Simulation summary

Task: estimate the PBE result for the (11$\bar{2}$0) Al$_{5}$P$_{3}$As$_{2}$ surface (space group R3m, rhombohedral) (5.9 Å film).
Answer: EA 5.11 eV

Q: What does AM05 give for V substituting for Ti in rutile TiO2 (space group P42/mnm) (1 in 8) (remark: doubtful: it includes the strain energy of another functional's geometry)?
A: The ΔE$_{sub}$ is 2.41 eV.

Q: What does r2SCAN+rVV10 give for TaW3Se4Te4 (space group P3m1)?
A: The mean density of states in a window of roughly ±0.4 eV centred on E$_{F}$ is 0.207 states/eV per atom.

Q: What does PBEsol give for BaSrZrSnO6 (space group F-43m)?
A: The crystal density is 6.261 g/cm³, the average distance from each atom to its closest neighbor is 2.231 Å, the lattice constant a is 8.258 Å, the mean separation ⟨d⟩ between barium and its 12 closest neighbors is 2.920 Å and the mean separation ⟨d⟩ between strontium and its 12 closest neighbors is 2.920 Å.